{"formula": "tetragonal Hf₂CuAs₄", "sg": "#115", "case": "Zn on the Cu site (ZnCu), 1 in 4", "xc": "SevenNet-0 (machine-learned potential)", "substitution energy [eV]": 0.0}
{"formula": "Hf2Nb4C3", "sg": "C2/m", "xc": "PET-OMat-S (machine-learned potential)", "transverse speed of sound in a polycrystal [km/s]": 2.632, "elastic Debye temperature [K]": 356.8}
{"formula": "Mg6CuZn", "sg": "I4/mmm", "xc": "DFT-PBEsol", "bulk modulus [GPa]": 46}
{"formula": "Ga3Al2PAs4", "sg": "Cm", "case": "Sb substituting for As (next to 1 Al and 3 Ga), 1 in 12", "xc": "DFT-HSE06", "calculated widest gap near the Fermi level [eV]": 1.774, "calculated gap between filled and empty levels [eV]": 1.774}
{"formula": "orthorhombic Ti₃SiO", "sg": "#63", "case": "Br on the O site (BrO), 1 in 6", "xc": "DFT-PBEsol", "density of states within about 0.4 eV of the Fermi level [states/eV per atom]": 0.577}
{"formula": "orthorhombic ordered In₀.₈Ga₀.₂Te₀.₈Se₀.₂(100)", "sg": "#44", "case": "8.5 Å film", "xc": "DFT-HSE06", "work function [eV]": 4.5}
{"formula": "Mo4S5Se2Te", "case": "neutral Mo vacancy (next to 5 S and 1 Te) in a sheet, 36-atom cell", "xc": "DFT-HSE06", "remark": "doubtful: the run may have ended in a false, metastable or unconverged electronic or spin state", "calculated widest gap near the Fermi level [eV]": 0.572, "net spin moment of the cell [μB]": 0.000, "largest spin moment on one atom [μB]": 0.057}
{"formula": "cubic Ba₆ZrO₈", "sg": "#225", "xc": "SevenNet-l3i5 (machine-learned potential)", "shear modulus (Hill average) [GPa]": 39.54, "Young's modulus (Hill average) [GPa]": 100.1, "elastic constant C11 [GPa]": 124.7, "elastic constant C12 [GPa]": 44.57, "elastic constant C44 [GPa]": 39.21, "Poisson's ratio (Hill average)": 0.266}
{"formula": "monoclinic La₂PdAl₂(110)", "sg": "#12", "case": "8.4 Å film", "xc": "rev-vdW-DF2", "density of states within about 0.2 eV of the Fermi level [states/eV per atom]": 0.811}
{"formula": "orthorhombic Hf₃Pt₂PdZnIn₂(010)", "sg": "#38", "case": "19.3 Å film", "xc": "vdW-DF-cx", "remark": "doubtful: it includes the strain energy of another functional's geometry", "surface energy [J/m²]": 2.0}
{"formula": "tetragonal FeCoPt(100)", "sg": "#107", "case": "5.3 Å film", "xc": "DFT-PBEsol", "net magnetic moment [μB per atom]": 1.7}
{"formula": "tetragonal PtAl₄Si", "sg": "#123", "case": "neutral Pt vacancy (VPt), 24-atom cell, from the pure elements", "xc": "DFT (LDA)", "remark": "doubtful: it includes the strain energy of another functional's geometry", "formation energy [eV]": 4.7}
{"formula": "trigonal PtAgBi₂(10-10)", "sg": "#164", "case": "7.7 Å film", "xc": "DFT-r2SCAN", "mean distance to the nearest neighbour [Å]": 2.789, "distance between the film's outermost nuclei [Å]": 6.154, "shortest distance between two atoms [Å]": 2.754}
{"formula": "tetragonal Ti₅CuAl₄", "sg": "#123", "xc": "DFT-r2SCAN", "bulk modulus [GPa]": 124}
{"formula": "monoclinic ordered GaP₀.₄As₀.₄Sb₀.₂", "sg": "#5", "xc": "DFT-PBEsol", "formation energy [eV per atom]": -0.3}
{"formula": "tetragonal ScHf₂Si₂(100)", "sg": "#127", "case": "7.0 Å film", "xc": "DFT-r2SCAN", "surface energy [J/m²]": 2.2}
{"formula": "rhombohedral SrBiO₃(11-20)", "sg": "#148", "case": "9.1 Å film", "xc": "DFT-PBEsol", "electron affinity [eV]": 4.4}
{"formula": "hexagonal Ti₂NiAl₃(10-10)", "sg": "#194", "case": "13.2 Å film", "xc": "DFT-PBEsol", "work function [eV]": 4.1}
{"formula": "V5Al", "sg": "C2/m", "case": "Nb substituting for V (site 1 of 3), 1 in 20", "xc": "HSE12", "density of states within about 0.4 eV of the Fermi level [states/eV per atom]": 0.499}
{"formula": "tetragonal V₄Al₅", "sg": "#139", "case": "Nb on the vanadium site (Nb_V), 1 in 12", "xc": "DFT-PBEsol", "density of states within about 0.4 eV of the Fermi level [states/eV per atom]": 0.717}
{"formula": "rhombohedral Sr₂CuO₂At", "sg": "#166", "case": "neutral At vacancy (VAt), 42-atom cell, from the pure elements", "xc": "r²SCAN+rVV10", "formation energy [eV]": 3.6}
{"formula": "V3B3C", "sg": "Cmcm", "case": "(001) surface, 5.9 Å film", "xc": "DFT-PBEsol", "surface energy [J/m²]": 3.9}
{"formula": "orthorhombic ordered In₀.₅Ga₀.₅Sb", "sg": "#26", "case": "Al on the In site (AlIn), 1 in 8", "xc": "DFT-HSE06", "remark": "doubtful: it includes the strain energy of another functional's geometry", "substitution energy [eV]": -0.1}
{"formula": "cubic Ca₂ScCuO₆", "sg": "#225", "xc": "DFT-PBEsol", "volume [Å³ per atom]": 11}
{"formula": "orthorhombic FePt₃Ni₄(010)", "sg": "#71", "case": "9.4 Å film", "xc": "r²SCAN+rVV10", "net magnetic moment [μB per atom]": 1.0}
{"formula": "tetragonal Ti₂Rh", "sg": "#139", "case": "In on the Rh site (InRh), 11.1% In", "xc": "HSEsol", "density of states within about 0.4 eV of the Fermi level [states/eV per atom]": 0.393}
{"formula": "triclinic Ca₃Mg₇In₄", "sg": "#2", "case": "Ba on the Ca site (BaCa) (18-fold site), 1 in 6", "xc": "optPBE-vdW", "density of states within about 0.4 eV of the Fermi level [states/eV per atom]": 0.508}
{"formula": "orthorhombic ordered Cu₂ZnSi₀.₅Ge₀.₅S₂Te₂", "sg": "#38", "xc": "DFT-PBEsol", "reflectance at 589 nm [%]": 31.11, "refractive index at 589 nm": 3.341, "extinction coefficient at 589 nm": 0.746, "refractive index at 193 nm": 1.865, "extinction coefficient at 193 nm": 2.211}
{"formula": "Y6AuAg5", "sg": "P2/m", "case": "Ca substituting for Y (14-fold site), 1 in 12", "xc": "DFT-HSE06", "density of states within about 0.4 eV of the Fermi level [states/eV per atom]": 0.554}
{"formula": "tetragonal Mg₂MnIr₅B₂", "sg": "#127", "case": "Ru on the Ir site (RuIr) (4-fold site), 1 in 20", "xc": "DFT-r2SCAN", "remark": "not the ground state", "lattice constant a [Å]": 9.403, "lattice constant c [Å]": 2.922, "mean distance from the doped site to its 4 nearest neighbours [Å]": 2.192, "change in volume per atom [%]": -0.196}
{"formula": "monoclinic Cs₂BaCd₂Te₄", "sg": "#12", "xc": "DFT-r2SCAN", "remark": "doubtful", "hole mass (harmonic mean over directions) [m_e]": 0.787}
{"formula": "monoclinic ordered In₀.₅Al₀.₅P", "sg": "#8", "xc": "DFT-r2SCAN", "volume [Å³ per atom]": 23}